First-principles data

rev-vdW-DF2 predicts that triclinic SnPtTe2S2 in P-1, #2 has an energy of mixing from SnPtTe4 and SnPtS4 in the C2/m structure of 40.70 meV/atom.